[DD-PBE0 on HSE06 geometries] wurtzite gallium mononitride, zinc substituting for gallium, charge 0, spin 1/2, about Cs symmetry, nucleus: Ga with 4 N at 1.93 to 1.95 Å, 1.95 Å from the atom with the most spin (remark: the isotropic part lacks core polarization): isotropic ⁶⁹Ga hyperfine coupling a = -73.8 MHz, axial ⁶⁹Ga hyperfine coupling b (A∥ = a + 2b) = 1.15 MHz
[DD-PBE0 on HSE06 geometries] beta-gallium sesquioxide, gallium-site vacancy, charge +2, spin 3/2, on the Ga site with 4 O at a mean 1.84 Å, about C1 symmetry, nucleus: Ga with 6 O at 1.90 to 2.11 Å, 1.98 Å from the atom with the most spin (remark: a lower, rearranged state exists; the state is in doubt; the ground state is unsure; the isotropic part lacks core polarization): isotropic ⁶⁹Ga hyperfine coupling a = -26.9 MHz, axial ⁶⁹Ga hyperfine coupling b (A∥ = a + 2b) = -0.35 MHz